Computed values

Q: What does PBEsol ΔSCF on HSE06 geometries give for a Si atom (bonded to 3 O at 1.57 to 1.63 Å and 1 F at 1.63 Å; bonded to the added F; 0.1 Å into the amorphous Al2O3 from the interface) at an O vacancy with added F (charge +1; 0.3 Å into the amorphous Al2O3 from the interface) in a stack of a-Al2O3 on a-SiO2 (remark: atoms' shifts narrowly missed their lab check; one small model of the interface; includes a wider rearrangement of the stack; the frozen core made Si's shifts 12% too large in test molecules)?
A: The core-level Si 2p binding-energy shift (relative to the same atom without the defect) is 1.97 eV, the initial-state part of the Si 2p shift (relative to the same atom without the defect) is 1.87 eV and the final-state (screening) part of the Si 2p shift (relative to the same atom without the defect) is 0.10 eV.

Task: estimate the HSE06 ΔSCF on r²SCAN geometries result for a complex of an interstitial oxygen atom and carbon at a substitutional site (O(i)–C(Si)) in elemental silicon-I (charge 0, atom: Si with 1 O at 1.61 Å, 1 C at 1.95 Å and 2 Si at 2.39 Å, 1.6 Å from the defect) (remark: such values missed their lab check; one k-point can split like atoms by about 0.3 eV; the frozen core may make Si's shifts 10 to 20% too large).
Answer: core-level Si 2p binding-energy shift (relative to the perfect crystal) 1.19 eV

Q: What does PBEsol ΔSCF on r²SCAN geometries give for a vacancy of O next to a vacancy of Si in alpha-quartz SiO2 (P3221) (charge -2, atom: Si with 4 O at 1.54 to 1.68 Å, 3.0 Å from the defect) (remark: such values missed their lab check; the frozen core may make Si's shifts 10 to 20% too large)?
A: The core-level Si 2p binding-energy shift (relative to the perfect crystal) is -3.07 eV.

Q: What does r²SCAN ΔSCF on HSE06 geometries give for a Si atom (bonded to 3 O at 1.67 to 1.70 Å and 1 Hf at 2.79 Å; 1.7 Å from the defect's centre; 0.6 Å into the amorphous SiO2 from the interface) at an O vacancy (charge 0; 0.5 Å into the monoclinic HfO2 from the interface) in a stack of monoclinic HfO2(001) on amorphous SiO2 (remark: atoms' shifts narrowly missed their lab check; one small model of the interface; the frozen core made Si's shifts 12% too large in test molecules)?
A: The core-level Si 2p binding-energy shift (relative to the same atom without the defect) is -1.87 eV.

Q: What does PBEsol ΔSCF on HSE06 geometries give for a Si atom (bonded to 3 Si at 2.33 to 2.37 Å; 2.3 Å from the defect's centre; 2.6 Å into the Si0.75Ge0.25 from the interface) at a Si vacancy (charge -2; 4.5 Å into the Si0.75Ge0.25 from the interface) in a stack of SiO2 on Si0.75Ge0.25(110) strained to Si (remark: atoms' shifts narrowly missed their lab check; one small model of the interface; the frozen core made Si's shifts 12% too large in test molecules)?
A: The core-level Si 2p binding-energy shift (relative to the mean line inside the Si0.75Ge0.25 without the defect) is -1.28 eV, the initial-state part of the Si 2p shift (relative to the mean line inside the Si0.75Ge0.25 without the defect) is -1.23 eV and the final-state (screening) part of the Si 2p shift (relative to the mean line inside the Si0.75Ge0.25 without the defect) is -0.05 eV.

Q: What does r²SCAN ΔSCF on HSE06 geometries give for a Si atom (bonded to 3 O at 1.65 to 1.75 Å and 1 Hf at 2.68 Å; 1.4 Å from the defect's centre; 0.3 Å into the amorphous SiO2 from the interface) at an O vacancy (charge -2; 0.3 Å into the orthorhombic Hf0.5Zr0.5O2 from the interface) in a stack of orthorhombic Hf0.5Zr0.5O2(100) on amorphous SiO2 (remark: atoms' shifts narrowly missed their lab check; one small model of the interface; the alloy is an ordered stand-in; the frozen core made Si's shifts 12% too large in test molecules)?
A: The core-level Si 2p binding-energy shift (relative to the same atom without the defect) is -2.34 eV.

Task: estimate the r²SCAN ΔSCF result for a complex of silicon replacing aluminum and germanium replacing aluminum (SiAl–GeAl) in α-aluminium oxide (R-3c, #167) (charge -2, atom: Si with 3 O at 1.63 Å and 1 Ge at 2.21 Å, part of the defect) (remark: such values missed their lab check; the frozen core may make Si's shifts 10 to 20% too large).
Answer: core-level Si 2p binding-energy shift (relative to Si on Al's site at charge +1) -3.42 eV, initial-state part of the Si 2p shift (relative to Si on Al's site at charge +1) -3.33 eV and final-state (screening) part of the Si 2p shift (relative to Si on Al's site at charge +1) -0.09 eV

Q: What does r²SCAN ΔSCF on HSE06 geometries give for a Si atom (bonded to 2 O at 1.61 to 1.65 Å and 2 C at 1.89 to 2.10 Å; 1.4 Å from the defect's centre; 0.5 Å into the amorphous SiO2 from the interface) at an O vacancy (charge 0; 0.6 Å into the amorphous SiO2 from the interface) in a stack of 4H-SiC(11-20) with an overlayer of SiO2 (remark: atoms' shifts narrowly missed their lab check; one small model of the interface; the frozen core made Si's shifts 12% too large in test molecules)?
A: The core-level Si 2p binding-energy shift (relative to the same atom without the defect) is 0.09 eV.

Task: estimate the PBEsol ΔSCF on HSE06 geometries result for a Si atom (bonded to 3 O at 1.62 to 1.63 Å and 1 Si at 2.50 Å; 1.3 Å from the defect's centre; 4.0 Å into the amorphous SiO2 from the interface) at an O vacancy (charge 0; 3.0 Å into the amorphous SiO2 from the interface) in a stack of a-SiO2 on a-InGaZnO4 (remark: atoms' shifts narrowly missed their lab check; one small model of the interface; the frozen core made Si's shifts 12% too large in test molecules).
Answer: core-level Si 2p binding-energy shift (relative to the mean line inside the amorphous SiO2 without the defect) -0.42 eV, initial-state part of the Si 2p shift (relative to the mean line inside the amorphous SiO2 without the defect) 0.18 eV and final-state (screening) part of the Si 2p shift (relative to the mean line inside the amorphous SiO2 without the defect) -0.60 eV

Q: What does r²SCAN ΔSCF on HSE06 geometries give for a Si atom (bonded to 4 Si at 2.35 to 2.48 Å; 2.2 Å from the defect's centre; 7.6 Å into the Si from the interface) at a Si vacancy (charge -1; spin moment 1 μB; 8.8 Å into the Si from the interface) in a stack of atomistic model 3 of SiO2 on the (001) surface of silicon (remark: atoms' shifts narrowly missed their lab check; one small model of the interface; the mean of any spin-split line; atoms move off their sites; the frozen core made Si's shifts 12% too large in test molecules)?
A: The core-level Si 2p binding-energy shift (relative to the mean line inside the Si without the defect) is -0.48 eV.

Q: What does r²SCAN ΔSCF on HSE06 geometries give for a Si atom (bonded to 4 Si at 2.32 to 2.37 Å; 3.2 Å from the defect's centre; 7.9 Å into the Si from the interface) at interstitial H (charge +1; 8.3 Å into the Si from the interface) in a stack of Si3N4/Si(001) interface (remark: atoms' shifts narrowly missed their lab check; one small model of the interface; the frozen core made Si's shifts 12% too large in test molecules)?
A: The core-level Si 2p binding-energy shift (relative to the mean line inside the Si without the defect) is 0.39 eV.

Q: What does r²SCAN ΔSCF on HSE06 geometries give for a Si atom (bonded to 4 O at 1.60 to 1.62 Å; 1.6 Å into the amorphous SiO2 from the Si/SiO2 interface at the channel's lower face) in a stack of HfO2 on (001) Si with a nitrided SiO2 IL (remark: atoms' shifts narrowly missed their lab check; one small model of the interface; the frozen core made Si's shifts 12% too large in test molecules; includes this model's interface dipole)?
A: The core-level Si 2p binding-energy shift (relative to the mean line inside the Si) is 3.77 eV.

Task: estimate the LAK ΔSCF on r²SCAN geometries result for a Si atom (bonded to 4 O at 1.61 to 1.65 Å; 3.6 Å into the amorphous SiO2 from the electrode's outer plane) in a stack of amorphous SiO2 capacitor with TiN(001) electrodes and 1.7 excess O atoms per nm² (remark: atoms' shifts narrowly missed their lab check; one small model of the interface; the shift's zero is unsure by a few tenths of an eV; the frozen core made Si's shifts 12% too large in test molecules).
Answer: core-level Si 2p binding-energy shift (relative to the mean line 3 to 5.5 Å from the metal in the amorphous SiO2) -0.51 eV

Q: What does PBEsol ΔSCF on HSE06 geometries give for a Si atom (bonded to 3 O at 1.61 to 1.66 Å and 1 Si at 2.52 Å; 1.2 Å from the defect's centre; 2.4 Å into the amorphous SiO2 from the Si0.75Ge0.25/SiO2 interface at the channel's upper face) at an O vacancy (charge 0; 2.2 Å into the amorphous SiO2 from the Si0.75Ge0.25/SiO2 interface at the channel's upper face) in a stack of HfO2/SiO2 on Si0.75Ge0.25(001) strained to Si (remark: atoms' shifts narrowly missed their lab check; one small model of the interface; the alloy is an ordered stand-in; the frozen core made Si's shifts 12% too large in test molecules; includes this model's interface dipole)?
A: The core-level Si 2p binding-energy shift (relative to the mean line inside the Si0.75Ge0.25 without the defect) is 2.73 eV, the initial-state part of the Si 2p shift (relative to the mean line inside the Si0.75Ge0.25 without the defect) is 1.30 eV and the final-state (screening) part of the Si 2p shift (relative to the mean line inside the Si0.75Ge0.25 without the defect) is 1.43 eV.

Task: estimate the PBEsol ΔSCF on HSE06 geometries result for a Si atom (bonded to 3 N at 1.68 to 1.72 Å and 1 Si at 2.33 Å; 4.0 Å from the defect's centre; 2.3 Å into the amorphous Si3N4 from the interface at the N face (000-1) of GaN) at an N vacancy (charge -1; 5.5 Å into the amorphous Si3N4 from the interface at the Ga face (0001) of GaN) in a stack of polar-oriented GaN with Si3N4 overlayers (remark: atoms' shifts narrowly missed their lab check; one small model of the interface; includes a wider rearrangement of the stack; atoms move off their sites; a bond of the stack has broken; the frozen core made Si's shifts 12% too large in test molecules).
Answer: core-level Si 2p binding-energy shift (relative to the same atom without the defect) -1.43 eV, initial-state part of the Si 2p shift (relative to the same atom without the defect) -1.27 eV and final-state (screening) part of the Si 2p shift (relative to the same atom without the defect) -0.16 eV

Q: What does r²SCAN ΔSCF give for boron replacing carbon (BC) in 4H-carborundum (4H polytype, charge -1, on the C site with 4 Si at 1.89 Å, atom: Si with 3 C at 1.90 to 1.91 Å and 1 B at 1.91 Å, 1.9 Å from the defect) (remark: such values missed their lab check; the frozen core may make Si's shifts 10 to 20% too large)?
A: The core-level Si 2p binding-energy shift (relative to the same site in the perfect crystal) is -1.19 eV, the core-level Si 2p binding-energy shift (relative to the mean over Si's sites in the perfect crystal) is -1.18 eV, the initial-state part of the Si 2p shift (relative to the same site in the perfect crystal) is -1.10 eV and the final-state (screening) part of the Si 2p shift (relative to the same site in the perfect crystal) is -0.09 eV.